According to r2SCAN, CoNiPd₆ in P4/mmm has a spontaneous magnetization of 0.54 T and a Fermi-level spin polarization of -69 %. At the r2SCAN level, ScMg₂Rh₃ in P-3m1 shows a G of 65.5 GPa, a Young's modulus of 169 GPa, a Poisson's ratio ν of 0.29, a density ρ of 7.28 g/cm3, a bulk modulus B of 136 GPa and a universal anisotropy index A^U of 0.03. According to HSE06, Na2SnTeO6 in P-31c has a calculated E_g^dir of 4.36 eV, a calculated band gap in the presence of spin-orbit coupling of 4.28 eV and a calculated minimum direct band gap with spin-orbit coupling of 4.36 eV. At the r2SCAN+rVV10 level, Mn(C₃H₆O)₂(SCN)₂ in P-1 shows a pressure derivative of the band gap of -23.4 meV/GPa, a calculated volume deformation potential of the band gap a_V of 0.30 eV, a calculated dE_g^dir/d ln V of 0.41 eV, a volume dependence of the magnetic moment, ∂ln m/∂ln V of 0.01 and a bulk modulus B of 12.7 GPa. According to r2SCAN+rVV10, La₃Si₃Cl₂ in C2/m has an elastic constant C44 of 53.5 GPa, an elastic constant C55 of 36.2 GPa, an elastic constant C66 of 35.1 GPa, an elastic constant C15 of 6.0 GPa, an elastic constant C25 of 3.1 GPa and an elastic constant C35 of -6.2 GPa. According to r2SCAN+rVV10 shifted to the HSE06 gap, C₁₁H₁₃BrN₂O₂ in P2₁ has a direct absorption edge (α = 1 μm⁻¹) of 4.18 eV, a calculated absorption onset relative to the band gap of 0.00 eV, a direct absorption edge (α = 10 μm⁻¹) of 4.22 eV, an absorption coefficient at 589 nm from direct transitions of 0.00 per μm and a limiting efficiency of a 0.5-micrometre-thick solar cell based on the direct absorption spectrum of 0.0 %. At the r2SCAN level, Ni₂TiGe in Fm-3m shows a reflectance dip wavelength of 740 nm and a dip reflectivity R_dip of 36 %. At the r2SCAN level, trinickel diarsenide in Ibam (remark: metallic, and in good metals electrons carry most of the heat) shows a ratio of bulk modulus to shear modulus of 2.51, a speed of longitudinal sound waves of 5.23 km s⁻¹, a shear-wave speed c_s of 2.67 km s⁻¹, an average sound velocity of 2.99 km s⁻¹, a T_D of 376 K and a lower limit of lattice thermal conductivity of 1.1 W/(m·K). At the r2SCAN level, brownmillerite Sr2In2O5 in Ima2 shows an electric field gradient V_zz at Sr of -4.39 ×10²¹ V/m², a Sr quadrupolar asymmetry parameter η_Q of 0.74, a magnitude of e²qQ/h at the Sr site of 32.4 MHz and a highest Sr NQR frequency of 5.15 MHz. At the r2SCAN+rVV10 level, AuGe₃Te₄ in Amm2 shows a Fermi-level DOS including spin-orbit effects of 0.33 per eV per atom. At the r2SCAN+rVV10 level, K₂MgHfTe₄ in P2/m shows a m*_h,b of 0.22 mₑ, a m_h* (9° from a) of 1.4 mₑ and an effective mass of holes at 9° to the ab-plane normal of 3.7 mₑ. At the r2SCAN shifted to the HSE06 gap level, ScVNi₂Sn₂ in Pmn2₁ shows a calculated absorption onset relative to the band gap of 0.42 eV, a direct absorption edge (α = 10 μm⁻¹) of 1.14 eV, an absorption coefficient at 589 nm from direct transitions of 67 per μm and a limiting efficiency of a 0.5-micrometre-thick solar cell based on the direct absorption spectrum of 13.2 %.